Simulation summary

formula  space group  case  expt.  method  remark  result
lanthanum sulfofluoride  #187  -  -  PBEsol+D3(BJ)  -  enthalpy of formation -3.18 eV atom⁻¹
Zr2SnS3Se3  #156  -  -  r2SCAN  -  harmonic mean of the directional hole effective masses 0.290 mₑ
NaCaCdSb  #216  using the NaCaCdBi cell parameters  -  HSEsol  -  computed band gap Eg 0.26 eV
Ba2AuO2F  #166  -  -  r2SCAN  -  computed Eg (direct) 2.559 eV
NaLiIn2O4  #82  -  -  PBEsol  -  orientationally averaged electronic relative permittivity εr,∞ 3.966; long-wavelength refractive index n∞ averaged over polarisation directions 1.992; optical birefringence (extraordinary minus ordinary) 0.075
InAl3SbAs3  Pm  -  -  optB88-vdW  doubtful: it includes the strain energy of another functional's geometry  enthalpy of formation -0.38 eV atom⁻¹
MgTaAu2  P4/mmm  -  -  LAK  -  volume 18.0 Å3/atom
InAl4Sb5  #119  -  -  LDA  -  computed Eg (direct) 1.020 eV
CsNa2LaI6  #146  -  -  r²SCAN+D3(BJ)  -  orientationally averaged electronic relative permittivity εr,∞ 3.232; long-wavelength refractive index n∞ averaged over polarisation directions 1.798; optical birefringence (extraordinary minus ordinary) -0.003
NbPd4  #87  -  -  PET-OMat-S (machine-learned potential)  without LO-TO splitting  top zone-centre optical mode 191 cm-1
Cd2OTe  #122  (001) biaxial strain, ε = +3%  -  PBEsol  -  mean density of states in a window of roughly ±0.2 eV centred on EF 0.169 states/eV per atom; ΔE vs. the undeformed cell 3.687 meV atom⁻¹; avg. in-plane stress (+ = tension) 0.788 GPa
CaSr3S4  #123  -  -  DD-r²SCANH  -  computed band gap Eg 4.28 eV
TiSiC2  P-4m2  at 10 GPa  -  LDA  -  volume 10.9 Å3/atom
Hf3TiO8  #12  -  -  HSE06  -  computed band gap Eg 4.19 eV
NaLiCdTiO4  I-4  -1.5% biaxial strain in the (001) plane  -  r2SCAN  -  volume 13.3 Å3/atom
BeCd3Se2Te2  #25  -  -  PBEsol  -  volume 27.8 Å3/atom
SnGeSi8  Cm  -  -  DD-r²SCANH  -  computed band gap Eg 0.87 eV
Hf3SnO8  P-43m  -  -  HSE12s+SOC  -  computed Eg (direct) 6.390 eV
Ca2Co3Zn  #166  -  -  MACE-MPA-0 (machine-learned potential)  -  Hill shear modulus 35.29 GPa; VRH-averaged elastic modulus E 91.92 GPa; second-order elastic constant C11 140.6 GPa; second-order elastic constant C12 70.79 GPa; second-order elastic constant C13 40.29 GPa; second-order elastic constant C33 121.6 GPa
A15 Ta3Sb  -  -  -  r2SCAN  -  enthalpy of formation -0.16 eV atom⁻¹
KBe4Sb3  P4/mmm  -  -  HSE06  -  effective mass of electrons 0.15 mₑ
In4GaPAs4  R3m  +4.5% biaxial strain in the (0001) plane  -  PET-OMat-S (machine-learned potential)  -  ΔE vs. the undeformed cell 35.65 meV atom⁻¹; avg. in-plane stress (+ = tension) 4.222 GPa
orthorhombic palladium monosilicide  -  uniaxial strain ε = -3.6% along [001]  -  PBEsol  -  min. optical phonon freq. at Γ (imag. as negative) 90.38 cm-1
fluorite-type barium difluoride  -  initial space group C2/m  formation enthalpy -286 kcal/mol (298 K)  RPA@r²SCAN  -  enthalpy of formation -4.13 eV atom⁻¹